La2AlSbTe6 in Cm by r2SCAN+D3(BJ) (remark: without LO-TO splitting) => highest-frequency Γ mode without LO–TO splitting 286 1/cm
ordered Cd0.25Mg0.75Se0.25Te0.75 in Amm2 by PBEsol+D3(BJ) (remark: without LO-TO splitting) => highest-frequency Γ mode without LO–TO splitting 296 1/cm
Sr2SeI2 in P-3m1 by HSE06+D3 (remark: without LO-TO splitting) => highest-frequency Γ mode without LO–TO splitting 165 1/cm
BSe (boron monoselenide) in R-3m by LDA (remark: without LO-TO splitting) => highest-frequency Γ mode without LO–TO splitting 1051 1/cm
CaSnO3 (calcium tin oxide) in R-3, under uniaxial strain of -1% in the [11-20] direction by PBEsol (remark: without LO-TO splitting) => highest-frequency Γ mode without LO–TO splitting 604 1/cm
SrHfSe3 (strontium hafnium selenide) in P-1 by PET-MAD-S 1.6 (machine-learned potential) (remark: without LO-TO splitting) => highest-frequency Γ mode without LO–TO splitting 222 1/cm
ordered In0.25Ga0.75As0.5Sb0.5 in R3m, +3% (11-20) biaxial strain, out-of-plane dimension fixed by PBEsol (remark: without LO-TO splitting) => highest-frequency Γ mode without LO–TO splitting 230 1/cm
In2Pd3Ni in P-3m1, fixed NiCu3In2 cell by PBEsol (remark: without LO-TO splitting) => highest-frequency Γ mode without LO–TO splitting 249 1/cm
CuPdEu2P2 in P-6m2, fixed Ca2PdCuP2 cell by r2SCAN (remark: without LO-TO splitting) => highest-frequency Γ mode without LO–TO splitting 360 1/cm
ordered Cd0.2Hg0.8S in I-4 by PET-OMAD-S (machine-learned potential) (remark: without LO-TO splitting) => highest-frequency Γ mode without LO–TO splitting 281 1/cm
ZrHf2N in Immm by SevenNet-l3i5 (machine-learned potential) (remark: without LO-TO splitting) => highest-frequency Γ mode without LO–TO splitting 468 1/cm
Al2CuAgSe4 in I-4, under 4 GPa by PBEsol (remark: without LO-TO splitting) => highest-frequency Γ mode without LO–TO splitting 387 1/cm
gamma′-Ni3Al in Pm-3m, -0.8% biaxial strain in the (001) plane by r2SCAN (remark: without LO-TO splitting) => highest-frequency Γ mode without LO–TO splitting 352 1/cm
Sb4S5 in P21, at 2 GPa by MACE-MPA-0+D3(BJ) (machine-learned potential) (remark: doubtful: it relaxed to a cell whose proportions differ from the given one's by over 8%; without LO-TO splitting) => highest-frequency Γ mode without LO–TO splitting 342 1/cm
Cu2ZnSiS2Se2 in Fmm2, -3% biaxial strain in the (001) plane by r2SCAN (remark: without LO-TO splitting) => highest-frequency Γ mode without LO–TO splitting 479 1/cm
InAg2Cu in I4/mmm by r2SCAN (remark: without LO-TO splitting) => highest-frequency Γ mode without LO–TO splitting 164 1/cm
MnSb2 in I4/mcm by HSEsol (remark: without LO-TO splitting) => highest-frequency Γ mode without LO–TO splitting 201 1/cm
InHI in Immm by PBEsol (remark: without LO-TO splitting) => highest-frequency Γ mode without LO–TO splitting 4048 1/cm
GeCu2O4 in C2/c, under uniaxial strain of +1.2% in the [100] direction by HSE06 (remark: without LO-TO splitting) => highest-frequency Γ mode without LO–TO splitting 806 1/cm
Zn2MgBeS4 in P-42m by r2SCAN (remark: without LO-TO splitting) => highest-frequency Γ mode without LO–TO splitting 482 1/cm
MoW2TaSi8 in Pmmm by PBEsol (remark: without LO-TO splitting) => highest-frequency Γ mode without LO–TO splitting 437 1/cm
Ga4PAs2Sb in P-4m2 by r2SCAN (remark: without LO-TO splitting) => highest-frequency Γ mode without LO–TO splitting 343 1/cm
LaAl2Ca in Fm-3m by r2SCAN (remark: without LO-TO splitting) => highest-frequency Γ mode without LO–TO splitting 221 1/cm
ordered In0.25Al0.75Sb0.5P0.5 in P3m1, under uniaxial strain of +1.5% in the [1-100] direction by PET-MAD-S 1.6 (machine-learned potential) (remark: without LO-TO splitting) => highest-frequency Γ mode without LO–TO splitting 425 1/cm